orthorhombic MgCuZn3 (space group Cmcm) | r²SCAN | states at the Fermi level: 0.30 per eV per atom